Calculated properties

Formula & Symmetry & Case & Functional & Remark & Result \\
\hline
Zn3Si2GeS9 & - & freestanding sheet & DFT-PBEsol & - & electronic DOS in a window of about ±0.4 eV centered on the Fermi energy 0.211 states/eV per atom \\
MoTiS3Se & #156 & neutral Se_Mo, supercell size: 24 atoms & r2SCAN+D3(BJ) & doubtful: the average over energy may be far from the value at the Fermi level itself, and can even change the other way & electronic DOS in a window of about ±0.4 eV centered on the Fermi energy 0.314 states/eV per atom \\
ZrTiCrN3 & #156 & neutral Ti_Zr, supercell size: 24 atoms & DFT-PBE & - & electronic DOS in a window of about ±0.4 eV centered on the Fermi energy 0.419 states/eV per atom; near-EF spin polarization -0.69 %; total spin moment per cell 8.556 μB; largest single-site spin moment (m_max) 2.329 μB \\
CdFeO2 & R-3m & - & DFT (r2SCAN) & - & electronic DOS in a window of about ±0.4 eV centered on the Fermi energy 0.539 states/eV per atom; near-EF spin polarization -92.09 %; largest single-site spin moment (m_max) 3.743 μB \\
Ga2FeHf6 & #189 & neutral Vac_Ga, supercell size: 27 atoms & DFT-PBEsol & - & electronic DOS in a window of about ±0.4 eV centered on the Fermi energy 1.057 states/eV per atom \\
MoNbSe3Te & #156 & neutral Mo_Nb, supercell size: 24 atoms & LAK & - & electronic DOS in a window of about ±0.4 eV centered on the Fermi energy 0.335 states/eV per atom \\
ZnMn & #221 & neutral Mn_Zn, supercell size: 32 atoms & DFT-PBEsol & - & electronic DOS in a window of about ±0.4 eV centered on the Fermi energy 0.680 states/eV per atom; near-EF spin polarization -15.78 %; total spin moment per cell 45.89 μB; largest single-site spin moment (m_max) 2.828 μB \\
TiHfN2 & #123 & Na_Hf, 1 out of 8 & DFT (r2SCAN) & - & electronic DOS in a window of about ±0.4 eV centered on the Fermi energy 0.380 states/eV per atom \\
TaSnSe4 & P-3m1 & Nb substituting for Ta, 1 in 4 & rev-vdW-DF2 & - & electronic DOS in a window of about ±0.4 eV centered on the Fermi energy 0.360 states/eV per atom \\
ScOs2 & P63/mmc & Zr substituting for Sc, 25% Zr & DFT (LDA) & - & electronic DOS in a window of about ±0.4 eV centered on the Fermi energy 0.923 states/eV per atom \\
NbSSe & - & freestanding sheet, biaxially strained in-plane by +1% & GFN1-xTB (tight binding) & - & electronic DOS in a window of about ±0.4 eV centered on the Fermi energy 0.950 states/eV per atom \\
Ge7C & #215 & - & DFT (r2SCAN) & - & electronic DOS in a window of about ±0.4 eV centered on the Fermi energy 0.078 states/eV per atom; polycrystalline shear modulus in the Voigt-Reuss-Hill approximation 60.62 GPa; polycrystalline Young's modulus (Hill) 146.8 GPa; max. Γ phonon freq. (computed cell) 500.1 cm⁻¹; enthalpy of mixing ΔH_mix with respect to pure Fd-3m carbon and Fd-3m germanium 305.9 meV/atom; Poisson's ratio (Hill) 0.211 \\
Al3NiRu2 & #65 & ε_biaxial = +0.75%, strain plane (001) & DFT-PBEsol & doubtful & electronic DOS in a window of about ±0.4 eV centered on the Fermi energy 0.325 states/eV per atom \\
VSiC2 & #156 & B_Si (site 2 of 2), 1 out of 8 & DFT (LDA) & doubtful: the average over energy may be far from the value at the Fermi level itself, and can even change the other way & electronic DOS in a window of about ±0.4 eV centered on the Fermi energy 0.438 states/eV per atom \\
Ta3Sb & Pm-3n & neutral O interstitial, 32-atom cell & DFT-PBE & - & electronic DOS in a window of about ±0.4 eV centered on the Fermi energy 0.485 states/eV per atom \\
WN & #194 & Mn_W (site 1 of 2), 1 out of 16 & r2SCAN+rVV10 & - & electronic DOS in a window of about ±0.4 eV centered on the Fermi energy 0.330 states/eV per atom; near-EF spin polarization 7.70 %; total spin moment per cell 3.34 μB; largest single-site spin moment (m_max) 3.654 μB \\
TaPbS2 & P63/mmc & - & DFT (LDA) & doubtful & electronic DOS in a window of about ±0.4 eV centered on the Fermi energy 0.322 states/eV per atom \\
Ga3SbS4 & I4/mmm & - & AM05 & - & electronic DOS in a window of about ±0.4 eV centered on the Fermi energy 0.371 states/eV per atom \\
HfTiSi4 & F222 & neutral Si vacancy (next to 3 Hf, 9 Si and 2 Ti), 36-atom cell & DFT-PBE & - & electronic DOS in a window of about ±0.4 eV centered on the Fermi energy 0.429 states/eV per atom \\
V2NbTa3AsP5 & #8 & - & DFT-PBEsol & - & electronic DOS in a window of about ±0.4 eV centered on the Fermi energy 0.305 states/eV per atom; energy of mixing ΔE_mix (reference states: Ta3Nb3AsP5 and Ta3V3AsP5, both in space group Cm) 11.01 meV/atom \\
RhHfSi & #189 & - & vdW-DF-cx & - & electronic DOS in a window of about ±0.4 eV centered on the Fermi energy 0.547 states/eV per atom \\
CrNbW2N4 & #156 & S_N (site 6 of 8), doped with 4.17% sulfur & DFT (r2SCAN) & - & electronic DOS in a window of about ±0.4 eV centered on the Fermi energy 0.442 states/eV per atom \\
Ti2ZrN3 & #12 & Hf_Ti, 1 out of 10 & DFT-PBE & - & electronic DOS in a window of about ±0.4 eV centered on the Fermi energy 0.424 states/eV per atom \\
Y2PCl3 & #123 & Ge_P, 1 out of 4 & DFT-PBEsol & doubtful & electronic DOS in a window of about ±0.4 eV centered on the Fermi energy 0.189 states/eV per atom \\